## MgO (space group Fm-3m), (001) surface, 10.5 Å film
HSE03 results
calculated E_g: 4.73 eV
expt.: bulk MgO (Fm-3m): band gap = 7.7 eV (direct, optical)

## cadmium thioaluminate (space group No. 82), Ga atom occupying an Al lattice site (GaAl) (site 1 of 2), 1-in-10 replacement
LDA results
energy of substitution: 1.03 eV

## galena (PbS) (space group Fm-3m), (110) surface, 12.7 Å film
HSE06 results
calculated E_g (direct): 1.790 eV
expt.: bulk PbS (rocksalt, Fm-3m): smallest direct gap = 0.41 eV (300 K, direct)

## MgMnMo2N4 (space group No. 164), (11-20) face, t_film = 7.1 Å
GGA-PBEsol results
DOS within ~0.2 eV of E_F: 0.480 states/eV per atom
spin polarization P close to the Fermi level: -23.40 %

## SnSi2Ge3 (space group No. 156)
rev-vdW-DF2 results
DOS within ~0.2 eV of E_F: 0.054 states/eV per atom

## NaTh (space group No. 65)
GGA-PBEsol results
DOS within ~0.4 eV of E_F: 1.120 states/eV per atom

## CaLaSn (space group P63/mmc), neutral Ca vacancy, 36-atom cell
GGA-PBE results
DOS within ~0.4 eV of E_F: 0.695 states/eV per atom

## CoZn3O4 (space group Pm), B substituting for Zn (site 3 of 3), 1 in 12
GGA-PBEsol results
remark: doubtful
DOS within ~0.4 eV of E_F: 0.192 states/eV per atom

## Pb3S2Se (space group No. 71), (0 0 1) face, t_film = 6.3 Å
GGA-PBE results
calculated E_g: 0.00 eV

## zirconium germanate (space group No. 88), (0 0 1) face, t_film = 7.9 Å
optB88-vdW results
VBM depth below vacuum: 7.62 eV

## B20 nickel monosilicide, (0 0 1) face, t_film = 9.0 Å
GGA-PBE results
specific surface energy: 0.84 J m⁻²

## AuIn4 (space group Ccce)
PBE+D3(BJ) results
DOS within ~0.2 eV of E_F: 0.377 states/eV per atom

## ordered Ta0.5Nb0.5N (space group No. 44)
GGA-PBEsol results
volume: 10.7 A^3/atom

## Zr3C2 (space group No. 167), neutral C interstitial (C_{i}), 30-site supercell, μ_C at the C-rich limit
MACE-MPA-0 (machine-learned potential) results
defect formation energy: -1.17 eV

## β-GaAlO3 (space group C2/m), neutral Al-on-Ga antisite, 30-atom cell, from the pure elements
GGA-PBE results
defect formation energy: -2.95 eV

## Ba3ZrSn2O9 (space group P-3m1), neutral Sn vacancy, 45-atom cell
r²SCAN results
net spin magnetic moment per cell: 4 μB
maximum site-projected spin moment: 0.576 μB

## SiGeC2 (space group P-4m2)
GGA-PBE results
volume: 11.3 A^3/atom

## Hf3S4 (space group No. 12), (0 0 1) face, t_film = 11.2 Å
GGA-PBEsol results
DOS within ~0.2 eV of E_F: 0.463 states/eV per atom

## RuPt (space group No. 123), -1.6% biaxial strain in the (001) plane
GGA-PBEsol results
DOS within ~0.4 eV of E_F: 1.271 states/eV per atom

## RbAlGeO4 (space group No. 173)
GGA-PBE results
low-frequency dielectric constant: 6.7

## TaWSSe3 (space group No. 156), neutral S monovacancy (VS), relative to the pure elements, supercell of 24 atoms
rev-vdW-DF2 results
defect formation energy: 3.34 eV

## tiemannite (mercury selenide)
PET-MAD-S 1.6+D3(BJ) (machine-learned potential) results
maximum phonon frequency at Γ (simulation cell): 168.8 1/cm

## Ti4Co7Ge6 (space group No. 229)
r²SCAN results
DOS within ~0.4 eV of E_F: 0.581 states/eV per atom

## TlI (space group Cmcm), sheet, 1 layer
rev-vdW-DF2 results
VBM depth below vacuum: 5.38 eV
expt.: TlI (Cmcm): ionisation energy = 5.6 eV (p-type)